Relaxed structures from a DFT study of an ordered monolayer of the carboxylic acid C12H25NO2 (R-COOH → RCOO* + H*, R = 11-aminoundecyl, H* on a surface anion) on bare GaN(10-10)

They can include metastable forms, forms that only their symmetry keeps from distorting, and reference structures, such as a clean host or a free molecule. Many lattices were held, and may come from another functional. Learned potentials proposed many of the starting structures, and made any amorphous part.

A slab (24 C, 24 Ga, 50 H, 26 N and 4 O atoms), relaxed in rev-vdW-DF2 with the first 24 atoms held:
128
Lattice="8.3763 4.5474 0 -2.4687 4.5474 0 0 0 48" pbc="T T F"
N 0.464 2.475 1
N 3.256 3.991 1
N 6.048 5.507 1
Ga 1.319 0.9 1.248
Ga 4.111 2.416 1.248
Ga 6.903 3.932 1.248
Ga -1.228 2.262 1.797
Ga 1.564 3.777 1.797
Ga 4.356 5.293 1.797
N -2.155 3.97 1.881
N 0.637 5.486 1.881
N 3.429 7.002 1.881
N -0.935 1.723 3.729
N 1.857 3.239 3.729
N 4.649 4.754 3.729
Ga -0.011 0.02 3.779
Ga 2.781 1.536 3.779
Ga 5.573 3.052 3.779
Ga 0.163 3.03 4.622
Ga 2.955 4.546 4.622
N -0.769 4.747 4.649
Ga 5.747 6.062 4.622
N 2.023 6.263 4.649
N 4.815 7.778 4.649
Ga 1.391 0.765 6.506
Ga 4.192 2.279 6.518
N 0.453 2.474 6.486
Ga 6.968 3.79 6.518
N 3.267 4 6.488
N 6.045 5.513 6.511
Ga -1.231 2.275 7.429
Ga 1.559 3.796 7.385
N -2.167 3.991 7.445
Ga 4.343 5.312 7.45
N 0.613 5.502 7.417
N 3.419 7.034 7.451
N 1.871 3.225 9.214
Ga 2.849 1.547 9.291
N -0.914 1.721 9.321
Ga 5.51 3.002 9.345
Ga 8.366 4.546 9.28
N 4.643 4.749 9.33
Ga 0.211 3.053 10.146
Ga 2.872 4.621 10.139
N -0.753 4.72 10.169
Ga 5.74 6.069 10.209
N 1.999 6.261 10.22
N 4.807 7.761 10.167
H -0.938 4.985 11.147
H 4.689 8.072 11.145
O 0.944 2.566 11.905
O 2.833 3.85 11.977
O 6.125 5.397 11.957
C 2.091 2.911 12.401
O 6.467 7.52 12.645
C 6.473 6.297 12.864
H 0.591 5.741 13.064
C 2.58 2.069 13.552
H 4.49 3.003 13.946
H -0.366 1.073 14.14
H 1.703 1.682 14.095
H 6.534 4.662 14.235
C 6.907 5.698 14.186
C 3.572 2.736 14.5
H 3.015 4.833 14.531
H -1.299 3.935 14.799
C 3.019 3.97 15.223
H 1.39 6.526 15.25
H 5.385 6.702 15.341
C 6.47 6.499 15.415
H 1.961 3.794 15.503
C -1.177 3.271 15.671
H -0.09 3.08 15.771
H 4.888 4.385 16.231
H 6.599 5.854 16.304
H 1.249 1.448 16.452
C 3.814 4.308 16.486
H 3.463 6.445 16.475
H 5.581 8.628 16.847
C -1.699 3.939 16.942
H 3.735 3.464 17.196
C 3.363 5.595 17.176
C -1.057 5.282 17.283
H 0.041 5.161 17.37
H 2.282 5.526 17.411
H -1.563 3.25 17.799
H 1.268 3.405 18.157
H 5.216 5.956 18.234
H 6.282 3.499 18.402
H -0.245 1.418 18.487
C 4.133 5.907 18.46
C 0.856 1.321 18.58
C 1.445 2.675 18.971
H 2.545 2.587 19.071
C 3.701 7.215 19.124
H 4.011 5.071 19.173
H 1.024 0.601 19.404
H 2.621 7.167 19.366
H 1.207 5.311 19.917
H 5.57 7.577 20.142
H -0.245 3.278 20.169
C 0.857 3.206 20.277
H 6.622 5.125 20.292
C 4.49 7.541 20.392
C 1.401 4.565 20.712
H 2.503 4.507 20.816
C 6.554 4.316 21.044
H 1.033 2.469 21.084
H 4.375 6.716 21.121
H 5.49 4.267 21.347
H 3.506 2.597 21.663
H 0.108 0.16 21.935
H -0.314 5.045 21.931
C 0.789 5.033 22.03
H 7.081 6.803 22.062
C 7.424 4.683 22.247
C 1.239 6.417 22.483
H 2.336 6.42 22.637
H 1.02 4.304 22.827
C 7.073 6.037 22.855
H 4.877 8.442 23.022
H 6.033 6 23.248
H 2.034 2.166 23.658
N 3.058 2.207 23.752
N -0.31 1.893 23.863
H 3.302 3.152 24.058
H -0.518 2.829 24.22
H -0.336 1.26 24.668

A slab (24 C, 24 Ga, 50 H, 26 N and 4 O atoms), relaxed in rev-vdW-DF2 with the first 24 atoms held:
128
Lattice="-8.053 1.5158 0 -0.3234 -6.0632 0 0 0 48" pbc="T T F"
N -2.652 -5.104 1
N -7.912 -2.072 1
N -5.12 -0.557 1
Ga -7.057 -3.647 1.248
Ga -4.265 -2.131 1.248
Ga -1.473 -0.616 1.248
Ga -1.551 -3.802 1.797
Ga -6.812 -0.77 1.797
Ga -4.02 0.746 1.797
N -5.271 -3.609 1.881
N -2.479 -2.093 1.881
N -7.74 0.939 1.881
N -1.259 -4.341 3.729
N -6.519 -1.309 3.729
N -3.727 0.207 3.729
Ga -0.334 -6.043 3.779
Ga -5.595 -3.012 3.779
Ga -2.803 -1.496 3.779
Ga -2.953 -4.549 4.622
N -6.677 -4.348 4.649
N -3.885 -2.832 4.649
Ga -8.214 -1.517 4.622
N -1.093 -1.316 4.649
Ga -5.422 -0.001 4.622
N -2.647 -5.096 6.489
Ga -6.985 -3.779 6.512
Ga -4.188 -2.27 6.516
N -7.922 -2.065 6.51
Ga -1.402 -0.753 6.511
N -5.126 -0.554 6.486
Ga -4.351 -5.297 7.4
Ga -1.571 -3.785 7.44
N -5.294 -3.584 7.427
N -2.482 -2.066 7.434
Ga -6.815 -0.753 7.424
N -7.756 0.965 7.445
N -3.708 0.193 9.231
Ga -0.344 -6.042 9.28
N -1.28 -4.353 9.335
Ga -5.525 -2.996 9.309
Ga -2.839 -1.553 9.315
N -6.504 -1.299 9.298
N -6.67 -4.36 10.145
Ga -5.384 0.028 10.138
Ga -3.049 -4.476 10.177
N -3.896 -2.817 10.223
Ga -8.208 -1.515 10.186
N -1.076 -1.334 10.172
H -6.808 -4.025 11.111
H -1.272 -1.092 11.154
O -7.654 -2.227 11.872
O -3.055 -5.429 11.965
O -4.898 -0.09 12.019
C -3.727 0.056 12.53
O -1.455 -2.854 12.787
C -0.455 -3.579 12.869
H -3.384 -1.646 13.671
H -8.163 -3.938 13.787
C -3.515 -0.567 13.888
C -8.16 -2.875 14.099
H -2.556 -0.212 14.294
H -7.112 -2.65 14.372
H -5.623 -0.578 14.388
H -5.159 -4.257 14.724
H -2.095 -4.259 14.875
C -4.662 -0.358 14.888
H -0.994 -1.995 15.123
C -1.065 -4.151 15.255
C -5.016 -5.023 15.514
H -4.549 -1.103 15.696
C -0.928 -2.774 15.904
H -0.919 -4.933 16.021
H -4.028 -4.814 15.966
H -6.772 1.064 16.141
H -7.982 -1.16 16.369
H -3.004 -2.677 16.469
C -6.093 -4.866 16.594
H -6.158 -2.698 16.612
C -2.015 -2.545 16.949
H -2.074 -0.386 16.854
C -6.034 -3.527 17.336
H -5.658 0.375 17.329
C -1.964 -1.178 17.621
H -1.949 -3.334 17.724
H -5.023 -3.4 17.77
H -8.09 -3.521 18.024
H -0.967 -1.026 18.078
H -4.041 -1.143 18.224
C -7.077 -3.388 18.449
H -7.115 -1.222 18.457
H -3.435 -4.907 18.647
C -3.044 -1.005 18.686
H -6.945 -4.212 19.177
C -7.018 -2.048 19.189
H -2.944 -1.814 19.436
C -2.996 0.346 19.394
H -6.018 -1.927 19.648
H -2.318 -5.577 19.846
H -1.039 -3.555 19.807
H -5.067 0.376 20.011
H -0.12 -1.246 20.225
C -8.095 -1.894 20.266
H -4.396 -3.408 20.462
C -4.068 0.498 20.471
H -7.986 -2.695 21.021
C -8.065 -0.539 20.975
C -4.33 -4.227 21.206
H -3.969 -0.331 21.2
H -7.07 -0.392 21.437
H -2.089 -2.026 21.585
H -3.343 -4.119 21.694
H -6.427 -4.202 21.76
H -1.386 -5.808 21.993
C -1.09 -1.905 22.049
H -5.529 -1.907 22.121
C -5.443 -4.052 22.238
H -0.988 -2.712 22.797
C -1.031 -0.554 22.755
C -5.429 -2.68 22.903
H -5.355 -4.838 23.017
H -3.009 -0.428 23.318
H -0.062 -0.443 23.272
H -4.441 -2.518 23.389
N -6.57 -2.53 23.819
N -2.09 -0.438 23.769
H -6.625 -1.574 24.18
H -2.326 -5.618 24.277
H -6.454 -3.14 24.633

A slab (24 C, 24 Ga, 50 H, 26 N and 4 O atoms), relaxed in rev-vdW-DF2 with the first 24 atoms held:
128
Lattice="8.3763 4.5474 0 -2.4687 4.5474 0 0 0 48" pbc="T T F"
N 0.464 2.475 1
N 3.256 3.991 1
N 6.048 5.507 1
Ga 1.319 0.9 1.248
Ga 4.111 2.416 1.248
Ga 6.903 3.932 1.248
Ga -1.228 2.262 1.797
Ga 1.564 3.777 1.797
Ga 4.356 5.293 1.797
N -2.155 3.97 1.881
N 0.637 5.486 1.881
N 3.429 7.002 1.881
N -0.935 1.723 3.729
N 1.857 3.239 3.729
N 4.649 4.754 3.729
Ga -0.011 0.02 3.779
Ga 2.781 1.536 3.779
Ga 5.573 3.052 3.779
Ga 0.163 3.03 4.622
Ga 2.955 4.546 4.622
N -0.769 4.747 4.649
Ga 5.747 6.062 4.622
N 2.023 6.263 4.649
N 4.815 7.778 4.649
Ga 1.401 0.771 6.508
N 0.471 2.484 6.487
Ga 6.97 3.8 6.504
N 3.247 3.989 6.51
N 6.044 5.517 6.493
Ga 1.714 6.816 6.524
Ga -1.224 2.289 7.395
N -2.17 3.998 7.429
Ga 4.342 5.311 7.426
N 0.611 5.497 7.443
N 3.428 7.035 7.422
Ga 1.551 3.784 7.46
Ga -0.001 0.04 9.249
N -0.903 1.754 9.25
Ga 5.513 3 9.298
N 1.857 3.202 9.336
N 4.667 4.754 9.299
Ga 0.391 6.078 9.335
Ga 5.76 6.101 10.085
N 4.817 7.782 10.145
Ga 2.924 4.614 10.188
N -0.779 4.712 10.182
N 2.039 6.26 10.18
Ga 0.19 3.048 10.284
H -0.911 5.053 11.145
H 4.622 8.013 11.127
O 0.022 1.825 11.929
O 6.215 5.725 11.953
O 3.271 4.223 12.06
O 1.022 4.136 12.259
C 7.423 5.712 12.405
C 2.173 4.266 12.752
H 5.683 8.419 13.13
C 7.691 4.783 13.566
H 2.389 6.681 13.893
H 6.72 4.477 13.983
H 1.226 1.033 14.202
C 2.332 4.537 14.231
H 3.977 5.958 14.202
C 2.916 5.931 14.515
C 0.237 0.808 14.642
H -0.348 2.891 14.595
H 2.99 3.762 14.666
H 1.34 4.448 14.699
C -0.332 2.055 15.321
H -2.072 4.568 15.399
H 6.991 6.417 15.612
H 5.372 3.878 15.691
C 2.769 6.289 15.995
H 4.419 7.68 16.228
H 1.536 2.571 16.288
H 1.694 6.253 16.261
C 3.321 7.661 16.377
H 0.02 4.568 16.53
C 0.469 2.45 16.563
H 3.258 5.511 16.617
C -0.022 3.726 17.245
H 0.44 1.616 17.289
H -1.091 3.609 17.514
H 5.682 5.635 17.473
C 5.456 3.512 17.815
H 4.354 3.515 17.939
H 1.848 4.182 18.232
C 6.008 4.879 18.215
H 7.115 4.86 18.164
H 2.864 1.67 18.438
C 0.775 4.089 18.497
H 3.367 7.287 18.514
H 0.714 3.259 19.226
C 0.306 5.383 19.159
H 5.824 7.442 19.226
H -0.772 5.303 19.399
C 5.569 5.33 19.608
H 4.461 5.353 19.645
H -1.154 2.125 19.994
C 6.115 6.702 19.999
H 2.16 5.798 20.192
H 3.205 3.312 20.339
H 5.882 4.578 20.359
C 1.079 5.731 20.431
H -0.036 0.209 20.952
C 3.094 2.493 21.074
H 0.981 4.902 21.158
H 2.013 2.434 21.307
H 4.525 7.207 21.369
C 5.633 7.186 21.365
H -1.105 3.99 21.734
C 6.165 8.571 21.727
H 4.96 2.866 22.121
H 3.638 4.984 22.119
H 5.936 6.458 22.141
C 3.876 2.857 22.338
C 3.487 4.219 22.9
H 3.726 2.076 23.112
H 2.399 4.22 23.133
H 7.03 4.546 23.09
C 8.134 4.521 23.078
N 0.237 1.343 23.334
H 1.257 1.348 23.432
H 5.972 8.34 23.861
N 4.335 4.588 24.044
H -0.146 1.697 24.214
H 4.139 5.548 24.34
H 4.138 3.984 24.846

A slab (12 C, 16 Ga, 25 H, 17 N and 2 O atoms), relaxed in rev-vdW-DF2 with the first 16 atoms held:
72
Lattice="5.5842 3.0316 0 -2.4687 4.5474 0 0 0 48" pbc="T T F"
N 0.464 2.475 1
N 3.256 3.991 1
Ga 1.319 0.9 1.248
Ga 4.111 2.416 1.248
Ga -1.228 2.262 1.797
Ga 1.564 3.777 1.797
N -2.155 3.97 1.881
N 0.637 5.486 1.881
N -0.935 1.723 3.729
N 1.857 3.239 3.729
Ga -0.011 0.02 3.779
Ga 2.781 1.536 3.779
Ga 0.163 3.03 4.622
Ga 2.955 4.546 4.622
N -0.769 4.747 4.649
N 2.023 6.263 4.649
Ga 1.386 0.763 6.512
Ga 4.193 2.278 6.519
N 0.448 2.474 6.493
N 3.268 4 6.498
Ga -1.236 2.282 7.448
Ga 1.554 3.795 7.384
N 0.615 5.503 7.417
N -2.162 4.003 7.454
N 1.866 3.224 9.219
Ga 0.376 6.091 9.285
Ga 3.057 7.546 9.341
N -0.929 1.716 9.361
Ga 0.2 3.057 10.14
Ga 2.865 4.622 10.127
N -0.755 4.73 10.18
N 2.001 6.266 10.212
H -0.913 5.029 11.152
O 0.876 2.623 11.951
O 2.792 3.866 11.972
C 2.032 2.958 12.43
H 1.998 6.314 12.856
H 2.09 1.177 13.594
C 2.51 2.199 13.646
C 1.564 6.722 13.786
H 4.408 3.209 13.87
H 3.951 5.333 14.212
H 2.038 2.666 14.532
H 1.59 4.885 14.933
C 2.016 5.907 14.994
C 3.536 5.812 15.12
H -1.618 3.801 15.15
H 0.3 1.333 15.629
H 1.6 6.348 15.921
H 3.514 4.037 16.358
C 3.973 5.047 16.368
C -0.098 1.875 16.508
H 0.367 2.881 16.481
H -0.25 4.97 17.04
H 3.57 5.551 17.267
C 0.331 1.16 17.788
H 2.32 2.003 17.819
H 5.443 3.189 17.822
C 1.845 1.004 17.904
H 1.696 4.128 18.399
H -0.058 1.71 18.666
C -0.163 4.885 19.2
H 1.845 5.72 19.151
H -0.645 3.894 19.301
C 1.356 4.732 19.263
H 3.638 3.4 19.765
H -0.513 5.482 20.064
N 3.326 4 20.535
C 1.858 4.087 20.548
H 1.351 3.106 20.68
H 3.676 3.573 21.396
H 1.564 4.712 21.411

A slab (12 C, 16 Ga, 25 H, 17 N and 2 O atoms), relaxed in rev-vdW-DF2 with the first 16 atoms held:
72
Lattice="0.3234 6.0632 0 -5.2608 3.0316 0 0 0 48" pbc="T T F"
N -4.797 5.507 1
N -2.005 7.022 1
Ga -3.942 3.932 1.248
Ga -1.15 5.448 1.248
Ga -1.228 2.262 1.797
Ga -3.697 6.809 1.797
N -2.155 3.97 1.881
N -4.624 8.518 1.881
N -0.935 1.723 3.729
N -3.404 6.27 3.729
Ga -0.011 0.02 3.779
Ga -2.48 4.567 3.779
N -3.561 3.231 4.649
N -0.769 4.747 4.649
Ga -5.098 6.062 4.622
Ga -2.306 7.578 4.622
Ga -3.867 3.79 6.516
Ga -1.077 5.312 6.514
N -4.791 5.512 6.497
N -2.013 7.025 6.494
Ga -1.242 2.285 7.395
N -2.169 4.007 7.44
Ga -3.699 6.821 7.439
N -4.639 8.528 7.429
N -0.927 1.704 9.226
Ga -5.205 3.049 9.295
Ga -2.526 4.517 9.327
N -3.392 6.266 9.357
Ga 0.121 3.029 10.122
Ga -2.635 1.621 10.154
N -3.573 3.232 10.235
N -0.763 4.736 10.15
H -0.938 5.023 11.123
O -1.481 7.08 11.92
O -0.032 2.443 11.982
C -0.659 1.389 12.363
H -3.242 4.038 12.838
H -4.91 8.587 12.984
C 0.011 0.519 13.401
C -3.839 4.001 13.767
H -3.874 5.035 14.157
H -0.656 0.461 14.282
H -1.13 3.654 14.28
H -3.07 2.067 14.376
C -3.159 3.092 14.789
C -1.776 3.617 15.18
H -1.877 4.668 15.52
H -3.789 3.004 15.697
H -4.346 6.508 15.763
H -0.954 1.761 15.946
C -1.08 2.811 16.275
C -4.979 6.417 16.667
H 0.144 4.419 17.043
H -1.73 2.765 17.17
H -2.249 6.271 17.223
H -4.093 4.56 17.336
C -4.244 5.589 17.72
C -2.893 6.179 18.12
H -3.044 7.215 18.487
H -4.879 5.487 18.62
H -0.183 6.091 18.689
H -1.998 4.338 18.819
C -2.161 5.37 19.192
C -0.82 5.983 19.59
H -1.296 0.944 19.981
H -2.807 5.274 20.085
H -3.762 2.843 20.189
H 0.075 4.133 20.257
C -0.064 5.169 20.636
N -4.389 2.805 20.998
H -0.677 5.09 21.551
H -3.896 2.283 21.726

A slab (12 C, 16 Ga, 25 H, 17 N and 2 O atoms), relaxed in rev-vdW-DF2 with the first 16 atoms held:
72
Lattice="5.5842 3.0316 0 -2.4687 4.5474 0 0 0 48" pbc="T T F"
N 0.464 2.475 1
N 3.256 3.991 1
Ga 1.319 0.9 1.248
Ga 4.111 2.416 1.248
Ga -1.228 2.262 1.797
Ga 1.564 3.777 1.797
N -2.155 3.97 1.881
N 0.637 5.486 1.881
N -0.935 1.723 3.729
N 1.857 3.239 3.729
Ga -0.011 0.02 3.779
Ga 2.781 1.536 3.779
Ga 0.163 3.03 4.622
Ga 2.955 4.546 4.622
N -0.769 4.747 4.649
N 2.023 6.263 4.649
Ga 1.401 0.761 6.518
Ga 4.178 2.278 6.512
N 0.475 2.484 6.498
N 3.241 3.989 6.493
Ga 1.555 3.798 7.447
Ga 4.346 5.31 7.384
N 3.407 7.019 7.418
N 0.63 5.519 7.454
N -0.926 1.708 9.22
Ga -2.416 4.575 9.286
Ga 0.265 6.03 9.34
N 1.863 3.231 9.362
Ga 0.073 3.107 10.127
Ga 2.992 4.573 10.139
N -0.791 4.75 10.213
N 2.037 6.246 10.18
H 1.878 6.544 11.152
O -0.001 2.35 11.974
O 3.666 4.14 11.953
C -0.762 1.444 12.433
H -0.806 4.78 12.859
H 4.867 2.7 13.606
C -0.288 0.687 13.651
C -1.234 5.196 13.788
H 1.62 1.68 13.866
H 1.15 3.817 14.218
H 4.832 4.195 14.537
H -1.216 3.361 14.937
C -0.788 4.383 14.999
C 0.731 4.283 15.13
H 1.162 5.303 15.176
H 3.094 2.874 15.636
H -1.207 4.825 15.924
H 0.715 2.487 16.336
C 1.162 3.501 16.37
C 2.675 3.377 16.528
H 3.126 4.39 16.548
H 2.56 6.547 17.047
H 0.74 3.984 17.271
H 2.647 1.601 17.763
C 3.094 2.616 17.785
C 2.139 7.046 17.941
H 5.051 3.515 17.952
H -1.071 2.684 18.408
H 2.671 3.118 18.676
H 2.143 5.272 19.176
C 2.58 6.29 19.193
C -1.484 3.158 19.32
H -1.047 4.174 19.369
H 0.841 1.877 19.812
H 2.167 6.783 20.093
C -1.025 2.363 20.545
H 4.102 4.389 20.514
N 0.426 2.198 20.692
H 0.866 3.094 20.914
H -1.404 2.845 21.463

A slab (24 C, 40 Ga, 50 H, 42 N and 4 O atoms), relaxed in rev-vdW-DF2 with the first 40 atoms held:
160
Lattice="-13.6372 -1.5158 0 -0.3234 -6.0632 0 0 0 48" pbc="T T F"
N -5.444 -6.62 1
N -13.497 -5.104 1
N -2.652 -5.104 1
N -10.705 -3.588 1
N -7.912 -2.072 1
Ga -12.642 -6.679 1.248
Ga -9.85 -5.163 1.248
Ga -7.057 -3.647 1.248
Ga -4.265 -2.131 1.248
Ga -1.473 -0.616 1.248
Ga -4.343 -5.317 1.797
Ga -12.396 -3.802 1.797
Ga -1.551 -3.802 1.797
Ga -9.604 -2.286 1.797
Ga -6.812 -0.77 1.797
N -10.855 -6.64 1.881
N -8.063 -5.125 1.881
N -5.271 -3.609 1.881
N -13.324 -2.093 1.881
N -2.479 -2.093 1.881
N -4.051 -5.856 3.729
N -12.104 -4.341 3.729
N -1.259 -4.341 3.729
N -9.312 -2.825 3.729
N -6.519 -1.309 3.729
Ga -11.179 -6.043 3.779
Ga -0.334 -6.043 3.779
Ga -8.387 -4.527 3.779
Ga -5.595 -3.012 3.779
Ga -2.803 -1.496 3.779
N -12.261 -7.38 4.649
Ga -5.745 -6.065 4.622
N -9.469 -5.864 4.649
Ga -2.953 -4.549 4.622
N -6.677 -4.348 4.649
Ga -11.006 -3.033 4.622
Ga -0.161 -3.033 4.622
N -3.885 -2.832 4.649
Ga -8.214 -1.517 4.622
N -1.093 -1.316 4.649
Ga -12.573 -6.814 6.509
N -5.447 -6.611 6.489
Ga -9.762 -5.316 6.527
N -13.506 -5.101 6.491
N -2.645 -5.097 6.492
Ga -6.984 -3.786 6.526
N -10.703 -3.599 6.487
Ga -4.194 -2.264 6.512
N -7.912 -2.061 6.519
Ga -1.399 -0.755 6.514
Ga -7.132 -6.791 7.429
N -10.877 -6.642 7.427
Ga -4.356 -5.285 7.392
Ga -12.412 -3.777 7.391
Ga -1.557 -3.784 7.43
N -5.282 -3.567 7.439
Ga -9.621 -2.294 7.416
N -13.336 -2.056 7.438
N -2.496 -2.078 7.424
N -8.077 -5.089 7.457
N -4.039 -5.859 9.22
N -12.107 -4.364 9.223
Ga -11.143 -6.052 9.283
N -1.246 -4.337 9.338
Ga -5.639 -3.061 9.328
N -9.324 -2.867 9.338
Ga -2.746 -1.483 9.287
N -6.477 -1.302 9.347
Ga -0.061 -0.022 9.323
Ga -8.337 -4.569 9.416
Ga -8.278 -1.399 9.964
Ga -2.988 -4.536 10.116
Ga -11.057 -3.062 10.148
Ga -0.191 -2.908 10.13
N -3.874 -2.831 10.144
N -9.49 -5.879 10.189
Ga -5.732 -5.938 10.171
N -11.933 -1.345 10.167
N -1.117 -1.297 10.224
N -6.667 -4.328 10.268
H -12.438 -7.112 11.135
H -4.036 -2.546 11.12
O -4.863 -6.52 11.924
O -13.081 -4.982 11.904
O -3.086 -5.091 11.98
O -11.169 -3.739 11.996
C -3.745 -6.11 12.401
C -11.922 -4.708 12.381
H -9.49 -5.68 12.503
H -0.789 -0.727 12.887
H -7.289 -1.241 13.034
H -11.893 -6.607 13.298
H -3.006 -1.89 13.353
C -9.891 -5.763 13.527
C -11.415 -5.625 13.467
H -9.657 -1.861 13.576
C -2.83 -0.818 13.556
H -5.283 -2.83 13.798
C -1.349 -0.554 13.824
H -1.521 -5.556 14.09
H -9.454 -4.932 14.107
C -7.643 -1.265 14.086
C -9.153 -1.041 14.128
H -7.653 -3.429 14.19
H -11.832 -5.271 14.426
H -12.368 -2.858 14.395
H -3.444 -0.589 14.448
H -7.455 -6.482 14.588
H -0.946 -2.521 14.618
C -7.214 -2.575 14.743
C -5.698 -2.734 14.82
C -0.822 -1.465 14.933
H -3.19 -4.079 14.988
H -5.546 -4.862 15.233
H -5.271 -1.798 15.234
H -9.507 -1.122 15.176
C -12.995 -2.744 15.301
H -10.484 -3.713 15.624
H -12.848 -1.703 15.647
C -5.237 -3.902 15.692
H -7.634 -2.615 15.767
H -1.448 -1.347 15.84
C -3.728 -3.896 15.938
H -12.815 -4.736 16.118
H -3.422 -2.876 16.251
H -8.606 -5.048 16.44
H -1.177 -4.925 16.403
C -12.507 -3.706 16.385
C -10.994 -3.684 16.606
H -3.477 -5.924 16.675
H -5.76 -3.85 16.667
C -3.262 -4.888 17.003
H -6.655 -6.511 17.14
H -10.948 -5.796 17.059
H -10.701 -2.724 17.072
C -1.773 -4.747 17.316
H -13.022 -3.473 17.335
C -8.982 -5.013 17.481
C -10.503 -4.861 17.453
H -1.565 -3.701 17.617
H -8.678 -1.09 17.774
H -3.855 -4.744 17.926
H -8.523 -4.115 17.94
H -4.43 -1.884 17.932
H -1.211 -0.664 18.146
C -6.995 -6.453 18.193
C -8.512 -6.265 18.222
C -1.284 -5.684 18.415
H -10.887 -4.757 18.489
H -6.736 -2.523 18.512
N -13.459 -7.107 18.552
H -6.492 -5.571 18.632
H -13.179 -6.134 18.706
N -4.745 -1.755 18.898
C -6.209 -1.638 18.936
H -8.858 -6.224 19.273
H -1.838 -5.466 19.352
H -4.434 -2.58 19.416
H -12.808 -1.573 19.363
H -6.513 -1.568 19.995

A slab (24 C, 40 Ga, 50 H, 42 N and 4 O atoms), relaxed in rev-vdW-DF2 with the first 40 atoms held:
160
Lattice="-2.1454 10.6106 0 -8.053 1.5158 0 0 0 48" pbc="T T F"
N -2.328 0.959 1
N -7.589 3.991 1
N -4.797 5.507 1
N -2.005 7.022 1
N -7.266 10.054 1
Ga -6.734 2.416 1.248
Ga -3.942 3.932 1.248
Ga -1.15 5.448 1.248
Ga -6.411 8.479 1.248
Ga -3.619 9.995 1.248
Ga -1.228 2.262 1.797
Ga -6.489 5.293 1.797
Ga -3.697 6.809 1.797
Ga -8.957 9.841 1.797
Ga -6.165 11.357 1.797
N -4.948 2.455 1.881
N -2.155 3.97 1.881
N -7.416 7.002 1.881
N -4.624 8.518 1.881
N -9.885 11.549 1.881
N -0.935 1.723 3.729
N -6.196 4.754 3.729
N -3.404 6.27 3.729
N -8.665 9.302 3.729
N -5.873 10.818 3.729
Ga -0.011 0.02 3.779
Ga -5.272 3.052 3.779
Ga -2.48 4.567 3.779
Ga -7.74 7.599 3.779
Ga -4.948 9.115 3.779
Ga -2.63 1.514 4.622
N -6.354 1.715 4.649
N -3.561 3.231 4.649
Ga -7.89 4.546 4.622
Ga -5.098 6.062 4.622
N -8.822 6.263 4.649
Ga -2.306 7.578 4.622
N -6.03 7.778 4.649
N -3.238 9.294 4.649
Ga -7.567 10.609 4.622
N -2.334 0.968 6.517
Ga -6.658 2.273 6.517
Ga -3.865 3.788 6.522
N -7.591 3.99 6.486
Ga -1.077 5.318 6.51
N -4.786 5.514 6.494
N -2.02 7.027 6.494
Ga -6.329 8.334 6.52
Ga -3.55 9.858 6.519
N -7.264 10.05 6.488
Ga -1.224 2.295 7.41
N -4.962 2.473 7.423
N -2.157 4.008 7.443
Ga -6.491 5.308 7.398
Ga -3.709 6.828 7.441
N -7.435 7.018 7.423
Ga -8.972 9.862 7.394
Ga -6.197 11.37 7.418
N -9.913 11.574 7.438
N -4.631 8.549 7.455
N -6.179 4.741 9.226
N -8.654 9.29 9.228
Ga -7.986 1.537 9.322
N -0.898 1.718 9.332
Ga -5.273 3.007 9.343
Ga -2.515 4.538 9.322
N -3.403 6.268 9.349
Ga -7.671 7.608 9.295
Ga -4.994 9.048 9.345
N -5.889 10.773 9.341
Ga -2.707 1.641 9.921
Ga -5.182 6.129 10.148
Ga -2.278 7.607 10.128
N -6.358 1.732 10.223
N -3.564 3.223 10.163
Ga -7.835 4.581 10.16
N -8.813 6.249 10.17
N -6.047 7.775 10.228
N -3.231 9.285 10.191
Ga -7.667 10.684 10.16
H -8.969 6.534 11.146
H -3.361 9.554 11.177
O -5.142 5.271 11.937
O -1.671 7.197 11.939
O -7.215 4.332 11.996
O -7.753 9.869 12.007
C -5.972 4.399 12.356
C -8.564 8.994 12.445
H -3.507 3.377 12.492
H -5.866 2.396 12.856
H -6.188 7.792 12.921
H -1.612 1.728 13.14
C -5.486 3.336 13.303
H -4.01 1.101 13.513
C -3.972 3.262 13.485
H -8.642 7.181 13.533
C -8.178 8.177 13.654
C -6.672 8.054 13.88
H -7.757 1.589 14.016
C -3.555 1.925 14.099
H -3.61 4.098 14.106
C -2.042 1.716 14.163
H -4.346 6.611 14.232
H -6.263 9.036 14.177
H -6.025 3.448 14.262
H -4.262 10.167 14.331
H -8.681 8.627 14.532
H -6.774 6.028 14.622
H -1.57 2.568 14.691
C -1.667 0.413 14.872
C -6.35 7.002 14.94
C -0.163 0.196 15.016
H -3.973 1.831 15.12
C -4.852 6.841 15.19
H -7.969 10.818 15.209
H -7.769 2.63 15.447
H -2.519 5.488 15.449
H -4.434 7.809 15.528
H -2.314 8.683 15.456
H -2.126 0.413 15.879
H -4.972 4.796 15.865
H -6.861 7.253 15.89
C -9.994 11.138 15.911
C -4.526 5.749 16.21
C -8.491 11.025 16.163
H -8.782 5.52 16.385
C -3.027 5.543 16.432
H -6.119 9.582 16.448
H -5.966 1.399 16.502
H -3.15 3.408 16.727
H -2.601 6.429 16.943
H -8.506 8.981 16.891
H -2.468 9.727 16.879
C -2.697 4.284 17.235
H -5.017 5.973 17.176
C -8.107 9.967 17.2
H -6.938 4.017 17.279
C -1.196 4.046 17.389
C -6.596 9.863 17.406
H -1.297 1.896 17.658
H -4.326 8.383 17.733
H -6.179 10.851 17.678
H -8.791 6.433 17.899
C -0.843 2.773 18.16
H -3.174 4.34 18.232
H -6.663 7.872 18.246
H -8.601 10.206 18.162
H -5.105 2.651 18.296
C -7.387 4.085 18.291
C -6.189 8.853 18.474
H -7.469 1.952 18.621
N -4.725 8.786 18.586
H -6.926 4.969 18.77
C -7.002 2.845 19.09
N -5.54 2.753 19.218
H -1.299 2.818 19.167
H -4.447 8.173 19.356
H -6.588 9.173 19.453
H -5.269 1.932 19.764
H -7.424 2.921 20.107
